[transition-state theory on r²SCAN+rVV10] W native oxide, modeled as a-WO3 with 4.1 OH/nm², reaction [C4H9O3P]H* + MoO2Cl2 → [C4H9O3P]MoO2Cl* + HCl at a full inhibitor layer of butylphosphonic acid (bound by BuPO3H2 + OH* → PC4H10O3* + H2O; 1.4 per nm²), less one molecule per cell,, lateral cell area 1.46 nm², under 10 Pa of gas (remark: not checked against measurements; a chelated product may be lower; a lower path may exist; from a constrained structure, not a true saddle; one patch of a glass that a learned potential made; the products lie above the transition state; the separated products may be too high; with estimated vibrations): log10 of the net rate per site in s⁻¹ at 250 °C, ignoring competing reactions = -0.4, log10 of the net rate per site in s⁻¹ at 400 °C, ignoring competing reactions = 0.3, log10 of the net rate per site in s⁻¹ at 550 °C, ignoring competing reactions = 0.6
[transition-state theory on r²SCAN+rVV10 (no better than guessing on published processes)] bare Ru(0001) vs. bare amorphous Al2O3, initial uptake of bis(cyclopentadienyl)ruthenium with no inhibitor, gas-phase precursor at a pressure of 10 Pa (remark: this method missed its lab check on sticking probabilities; first steps on ideal surfaces, not a film's selectivity; one patch of a glass that a learned potential made; this approach missed its lab check on selectivity; uptake on Ru(0001) may be too high; uptake on bare Al2O3 may be too low): log10 of the uptake rate on Ru(0001) over that on bare Al2O3 at 150 °C = 21.5
[transition-state theory on HSE06-D3(BJ)//r²SCAN+rVV10] amorphous SiO2 with 4.1 OH per nm², reaction [C7H17NO2Si]H* + Ru(EtCp)2 → [C7H17NO2Si]Ru(EtCp)* + EtCpH (Ru(EtCp)2 = bis(ethylcyclopentadienyl)ruthenium) at a full inhibitor layer of (3-aminopropyl)triethoxysilane (bound by APTES + H* → SiC7H18NO2* + C2H6O; 1.4 per nm²), 1.45 nm² cell, gas at 10 Pa (remark: not checked against measurements; an unconfirmed saddle; one patch of a glass that a learned potential made; the slab has a lower form; with estimated vibrations): activation energy of the reaction from the adsorbed state, from the local Arrhenius slope at 250 °C = 2.80 eV, decadic logarithm of the reverse reaction rate constant, k in s⁻¹, at 250 °C = 9.8, log10 of the reactive sticking coefficient at 250 °C = -26.6
[rev-vdW-DF2//r²SCAN+rVV10] TiN(111), with a full layer of NH in the places of the next N, reaction N-H* + MoOCl4 → N-MoOCl3* + HCl, 0.93 nm² cell (remark: not checked against measurements; the path was followed in a higher electronic state): final-state energy with products adsorbed, relative to reactants at infinite separation = -0.95 eV, E_des of the gaseous product = 0.41 eV
[r²SCAN+rVV10] pristine W(110), reaction C2H6Si* → CH3* + CH3Si* at a full inhibitor layer of dichlorodimethylsilane (bound by SiMe2Cl2 → SiC2H6* + 2 Cl*; 2.0 per nm²), A = 1.48 nm² per cell (remark: this method missed its lab check on layers' densities and losses; other bonds change too): ΔE‡ = 0.43 eV
[HSE06-D3(BJ)//r²SCAN+rVV10] amorphous Al2O3 (7.2 OH per nm²) after chemisorption of Ru(C6H6)(chd) as O-Ru(C6H6)(chd·H)* at O-H* sites, with no ligand released, H2 adsorbed, A = 1.11 nm² per cell (remark: not checked against measurements; one patch of a glass that a learned potential made; the slab has a lower form): energy change on adsorption of the intact molecule (negative if bound) = -0.14 eV
[transition-state theory on rev-vdW-DF2//r²SCAN+rVV10] clean C54-TiSi2(001) surface, reaction C5H13O2Si* + H2O → C5H14O2Si + OH* at a full inhibitor layer of trimethoxy(propyl)silane (bound by Si(nPr)(OMe)3 → SiC5H13O2* + CH3O*; 1.3 per nm²), lateral cell area 1.57 nm², under 10 Pa of gas (remark: r2SCAN+rVV10 missed its lab check on layers' densities and losses; the slab has a lower form): activation energy of the reaction from the adsorbed state, from the local Arrhenius slope at 250 °C = 0.51 eV, log10[k(250 °C)/s⁻¹] for the adsorbed precursor state reacting = 7.5, decadic logarithm of the reverse reaction rate constant, k in s⁻¹, at 250 °C = 6.4, activation energy from the local Arrhenius slope for gaseous product desorption at 250 °C = 1.28 eV, 250 °C desorption rate constant of the gaseous product, as log10(k/s⁻¹) = 8.3, log10 of the reactive sticking coefficient at 250 °C = -1.5
[r²SCAN+rVV10] bare Co(0001), MoCl5 adsorbed on a full inhibitor layer of butylphosphonic acid (bound by BuPO3H2 → PC4H10O3* + ½ H2; 5.4 per nm²), 1.47 nm² cell (remark: not checked against measurements; the adsorbed precursor is ionized, so this holds only at about one per cell): energy change on adsorption of the intact molecule (negative if bound) = -0.99 eV
[r²SCAN+rVV10] non-crystalline RuO2 skin on Ru(0001) carrying 3.8 OH groups per nm² (native oxide of ruthenium, modelled), reaction C2H3O2* + H2O → AcOH + OH* at a full inhibitor layer of acetic acid (bound by AcOH + OH* → C2H3O2* + H2O; 3.8 per nm²), A = 1.57 nm² per cell (remark: this method missed its lab check on layers' densities and losses; one patch of a glass that a learned potential made): reaction energy from the separated reactants to the separated products, with the surface annealed = 0.77 eV
[transition-state theory on ωB97M-V//r²SCAN+rVV10] H/Ge(100)-(2×1) at one H per dimer atom, reaction Ge-H* + aniline → Ge-NHPh* + H2, lateral cell area 1.28 nm², under 10 Pa of gas (remark: r2SCAN+rVV10 missed its lab check on sticking probabilities; a lower path may exist; with estimated vibrations): activation energy of the reaction from the adsorbed state, from the local Arrhenius slope at 250 °C = 2.24 eV, log10[k(250 °C)/s⁻¹] for the adsorbed precursor state reacting = -10.2, decadic logarithm of the reverse reaction rate constant, k in s⁻¹, at 250 °C = -5.4, log10 of the reactive sticking coefficient at 250 °C = -22.9
[transition-state theory on HSE06-D3(BJ)//r²SCAN+rVV10] amorphous HfO2 with 6.7 OH/nm², reaction C5H7O2* + H2O → Hacac + OH* at a full inhibitor layer of acetylacetone (enol) (bound by Hacac + OH* → C5H7O2* + H2O; 3.3 per nm²), lateral cell area 1.19 nm², under 10 Pa of gas (remark: r2SCAN+rVV10 missed its lab check on layers' densities and losses; a lower path may exist; one patch of a glass that a learned potential made; the saddle may be that of another motion): activation energy of the reaction from the adsorbed state, from the local Arrhenius slope at 250 °C = 2.00 eV, log10[k(250 °C)/s⁻¹] for the adsorbed precursor state reacting = -6.7, decadic logarithm of the reverse reaction rate constant, k in s⁻¹, at 250 °C = 12.0, log10 of the reactive sticking coefficient at 250 °C = -16.2
[r²SCAN+rVV10] Mo native oxide, modeled as a-MoO3 with 4.1 OH/nm², tetrakis(dimethylamido)hafnium adsorbed on a full inhibitor layer of pyridine (bound by pyridine → C5H4N* + H*; 2.0 per nm²), A = 1.46 nm² per cell (remark: one patch of a glass that a learned potential made): shortest distance from the molecule's N to the surface's H = 1.65 angstrom, h(Hf) of the precursor above the uppermost heavy atom of the unperturbed layer = 0.5 angstrom, adsorbate net charge from Bader analysis = 0.11 e
[rev-vdW-DF2//r²SCAN+rVV10] β-Si3N4(0001) with 6.0 OH and 6.0 NH per nm², carrying the product of O-H* + Ru(dmpd)2 → O-Ru(dmpd)* + Hdmpd, reaction Ru(dmpd)* + H2 → RuH* + Hdmpd, A = 1.50 nm² per cell (remark: not checked against measurements; a spin crossing wasn't calculated; the precursor's own reaction is doubtful; the saddle may be that of another motion; the slab has a lower form): activation energy Ea referenced to the adsorbed state = 0.41 eV, ETS − E(separated reactants) = 0.21 eV
[r²SCAN+rVV10] pristine Mo(110), MoCl5 adsorbed on a full inhibitor layer of octylphosphonic acid (bound by OctPO3H2 → PC8H18O3* + ½ H2; 5.9 per nm²), less one molecule per cell,, A = 1.54 nm² per cell (remark: not checked against measurements; the adsorbed precursor is ionized, so this holds only at about one per cell; the reference layer relaxed to a lower form): energy change on adsorption of the intact molecule (negative if bound) = -1.61 eV
[transition-state theory on optB88-vdW//r²SCAN+rVV10] 4H-SiC(0001) with each outermost Si atom capped by a single OH, reaction O-H* + HfCp(NMe2)3 → O-Hf(NMe2)3* + CpH (HfCp(NMe2)3 = (cyclopentadienyl)tris(dimethylamido)hafnium), lateral cell area 0.98 nm², under 10 Pa of gas (remark: r2SCAN+rVV10 missed its lab check on sticking probabilities; on the hexagonally stacked one of this polytype's two terraces; the saddle may be that of another motion; with estimated vibrations): log10[k(250 °C)/s⁻¹] for the adsorbed precursor state reacting = -5.8
[transition-state theory on optB88-vdW//r²SCAN+rVV10 (no better than guessing on published processes)] bare cubic TaN(100), distorted versus amorphous SiO2 with 4.1 OH per nm², initial uptake of Hf(NO3)4 with no inhibitor, gas-phase precursor at a pressure of 10 Pa (remark: r2SCAN+rVV10 missed its lab check on sticking probabilities; first steps on ideal surfaces, not a film's selectivity; one patch of a glass that a learned potential made; the slab has a lower form; this approach missed its lab check on selectivity; uptake on TaN(100) may be too high): log₁₀ of the uptake selectivity ratio, TaN(100) over SiO2, at 250 °C = 2.4, log₁₀ of the uptake selectivity ratio, TaN(100) over SiO2, at 350 °C = 3.0
[transition-state theory on rev-vdW-DF2//r²SCAN+rVV10] NH2- and H-passivated Si(100)-(2×1) with one of each on every dimer and the NH2 groups lined up on a single side of the row, reaction Si-H* + Ru(EtCp)2 → Si-Ru(EtCp)* + EtCpH (Ru(EtCp)2 = bis(ethylcyclopentadienyl)ruthenium) at a full inhibitor layer of butanethiol (bound by BuSH + NH2* → C4H9S* + NH3; 3.4 per nm²), less one molecule per cell,, lateral cell area 1.18 nm², under 10 Pa of gas (remark: not checked against measurements; its electronic state is in doubt; the separated products may be too high; with estimated vibrations): activation energy from the local Arrhenius slope for gaseous product desorption at 250 °C = 1.16 eV, 250 °C desorption rate constant of the gaseous product, as log10(k/s⁻¹) = 9.8
[transition-state theory on r²SCAN+rVV10] bare Ru(0001), reaction [C2H3O2]* + CoCp2 → C5H5* + [C2H3O2]Co(C5H5)* (CoCp2 = bis(cyclopentadienyl)cobalt) at a full inhibitor layer of acetic acid (bound by AcOH → C2H3O2* + ½ H2; 7.6 per nm²), 1.57 nm² cell, gas at 10 Pa (remark: not checked against measurements; from a constrained structure, not a true saddle; the final products' energy is unknown; with estimated vibrations): log10 of the net rate per site in s⁻¹ at 150 °C, ignoring competing reactions = -53.1, log10 of the net rate per site in s⁻¹ at 250 °C, ignoring competing reactions = -43.1, log10 of the net rate per site in s⁻¹ at 350 °C, ignoring competing reactions = -36.3
[optB88-vdW//r²SCAN+rVV10] bare TiC(100), reaction Ru(dmbd)(CO)3 → Ru(dmbd)(CO)2* + CO* (Ru(dmbd)(CO)3 = tricarbonyl(2,3-dimethylbutadiene)ruthenium), 1.21 nm² cell (remark: r2SCAN+rVV10 missed its lab check on barriers): activation energy Ea referenced to the adsorbed state = 0.92 eV, ETS − E(separated reactants) = -0.90 eV
[rev-vdW-DF2//r²SCAN+rVV10] bare NiAl(110), reaction MoOCl4 → MoOCl3* + Cl*, 0.92 nm² cell (remark: r2SCAN+rVV10 missed its lab check on barriers): activation energy Ea referenced to the adsorbed state = 0.01 eV, ETS − E(separated reactants) = -2.77 eV
[transition-state theory on r²SCAN+rVV10 (no better than guessing on published processes)] bare Cu(111) versus bare amorphous Al2O3, initial uptake of tetrakis(tert-butoxo)hafnium with no inhibitor, precursor at 10 Pa (remark: this method missed its lab check on sticking probabilities; first steps on ideal surfaces, not a film's selectivity; one patch of a glass that a learned potential made; this approach missed its lab check on selectivity; uptake on bare Al2O3 may be too high): log10 of the uptake rate on Cu(111) over that on bare Al2O3 at 150 °C = 0.0, log10 of the uptake rate on Cu(111) over that on bare Al2O3 at 250 °C = -1.0
[r²SCAN+rVV10] pristine Pt(111), reaction MoCl5 → MoCl4* + Cl* at a full inhibitor layer of pyridine (bound by pyridine → C5H4N* + ½ H2; 4.2 per nm²), less one molecule per cell,, A = 1.67 nm² per cell (remark: not checked against measurements; the inhibitors move aside, over an unknown barrier): final-state energy with products adsorbed, relative to reactants at infinite separation = -2.35 eV
[transition-state theory on r²SCAN+rVV10] amorphous InGaZnO4 with 6.9 OH/nm², reaction Ru(PhEt)(Et-chd) → Ru(PhEt)* + Et-chd (Ru(PhEt)(Et-chd) = (1-ethyl-1,4-cyclohexadiene)(ethylbenzene)ruthenium), lateral cell area 1.16 nm², under 10 Pa of gas (remark: this method missed its lab check on sticking probabilities; a lower path may exist; crowded by its periodic images; one patch of a glass that a learned potential made; the saddle may be that of another motion; the slab has a lower form; with estimated vibrations): activation energy of the reaction from the adsorbed state, from the local Arrhenius slope at 250 °C = 1.61 eV, log10 of the prefactor of the reaction from the adsorbed state in s⁻¹ at 250 °C = 13.4, log10[k(250 °C)/s⁻¹] for the adsorbed precursor state reacting = -2.1
[transition-state theory on optB88-vdW//r²SCAN+rVV10 (no better than guessing on published processes)] bare Ru(0001) versus 4H-SiC(0001), with one H on each top Si atom, initial uptake of tricarbonyl(2,3-dimethylbutadiene)ruthenium with no inhibitor, gas-phase precursor at a pressure of 10 Pa (remark: r2SCAN+rVV10 missed its lab check on sticking probabilities; first steps on ideal surfaces, not a film's selectivity; this approach missed its lab check on selectivity; uptake on Ru(0001) may be too high): common logarithm of the uptake-rate ratio Ru(0001)/H-terminated SiC at 150 °C = 17.1, common logarithm of the uptake-rate ratio Ru(0001)/H-terminated SiC at 250 °C = 14.6, common logarithm of the uptake-rate ratio Ru(0001)/H-terminated SiC at 350 °C = 12.9
[r²SCAN+rVV10] pristine Ir(111), reaction Ru(EtCp)2 → Ru(EtCp)* + EtCp* (Ru(EtCp)2 = bis(ethylcyclopentadienyl)ruthenium) at a full inhibitor layer of (dimethylamino)trimethylsilane (bound by SiMe3(NMe2) → SiC5H14N* + ½ H2; 1.9 per nm²), less one molecule per cell,, A = 1.59 nm² per cell (remark: not checked against measurements): final-state energy with products adsorbed, relative to reactants at infinite separation = -1.99 eV
[r²SCAN+rVV10] bare Cu(111), reaction Ru(dmpd)2 → C14H21Ru* + H* (by C-H scission; Ru(dmpd)2 = bis(2,4-dimethylpentadienyl)ruthenium), 1.48 nm² cell (remark: this method missed its lab check on barriers): activation energy Ea referenced to the adsorbed state = 1.17 eV, ETS − E(separated reactants) = 0.01 eV
[transition-state theory on ωB97M-V//r²SCAN+rVV10] hydroxylated (0001) face of hexagonal wurtzite ZnO with OH in bridging positions at 5.6 groups per nm², tricarbonyl(2,3-dimethylbutadiene)ruthenium adsorbed, A = 1.08 nm² per cell (remark: not checked against measurements; a lower, reacted state exists; the polar slab has an unscreened field): kB T² d ln k_des/dT for molecular desorption at 250 °C = 0.74 eV, decadic logarithm of the molecular desorption rate constant in s⁻¹ at 150 °C = 9.1, decadic logarithm of the molecular desorption rate constant in s⁻¹ at 250 °C = 10.8, decadic logarithm of the molecular desorption rate constant in s⁻¹ at 350 °C = 11.9, decadic logarithm of the molecular desorption rate constant in s⁻¹ at 450 °C = 12.7
[transition-state theory on rev-vdW-DF2//r²SCAN+rVV10] m-ZrO2(-111) hydroxylated with 4.5 bridging OH nm⁻², reaction O-H* + Ru(EtCp)(dmpd) → O-Ru(EtCp)* + Hdmpd (Ru(EtCp)(dmpd) = (2,4-dimethylpentadienyl)(ethylcyclopentadienyl)ruthenium), lateral cell area 1.33 nm², under 10 Pa of gas (remark: this method missed its lab check on sticking probabilities): log10 of the net rate per site in s⁻¹ at 150 °C, ignoring competing reactions = -7.3, log10 of the net rate per site in s⁻¹ at 250 °C, ignoring competing reactions = -5.9, log10 of the net rate per site in s⁻¹ at 350 °C, ignoring competing reactions = -5.0, log10 of the net rate per site in s⁻¹ at 450 °C, ignoring competing reactions = -4.3
[transition-state theory on HSE06-D3(BJ)//r²SCAN+rVV10] OH-covered wurtzite CoO(0001) (5.7 bridging OH/nm²) as a model for the native oxide on Co, MoO2Cl2 adsorbed on a full inhibitor layer of 3-hexyne (bound by hexyne + H* → C6H11*; 2.8 per nm²), less one molecule per cell,, A = 1.40 nm² per cell (remark: not checked against measurements; with estimated vibrations): kB T² d ln k_des/dT for molecular desorption at 400 °C = 1.98 eV, decadic logarithm of the molecular desorption rate constant in s⁻¹ at 250 °C = -1.4, decadic logarithm of the molecular desorption rate constant in s⁻¹ at 400 °C = 2.9, decadic logarithm of the molecular desorption rate constant in s⁻¹ at 550 °C = 5.6
[rev-vdW-DF2//r²SCAN+rVV10] amorphous TiO2 (4.1 OH/nm²) after the reaction Mo(C6H6)2 → Mo(C6H6)* + C6H6, reaction Mo(C6H6)* + H2 → MoH(C6H6)* + H* (with that H on an atom that held the fragment), A = 1.46 nm² per cell (remark: not checked against measurements; a lower path may exist; one patch of a glass that a learned potential made; the precursor's own reaction is doubtful; the reference surface relaxed to a lower form): ETS − E(separated reactants) = 1.19 eV